amorphous Ti92Hf8 oxide; r²SCAN+rVV10 (remark: a learned potential made the glass); harmonic lattice specific heat C_V at 100 K: 0.215 J/(g K); harmonic lattice specific heat C_V at 150 K: 0.351 J/(g K); harmonic lattice specific heat C_V at 200 K: 0.460 J/(g K); harmonic lattice specific heat C_V at 250 K: 0.542 J/(g K); harmonic lattice specific heat C_V at room temperature: 0.603 J/(g K); harmonic lattice specific heat C_V at 400 K: 0.682 J/(g K)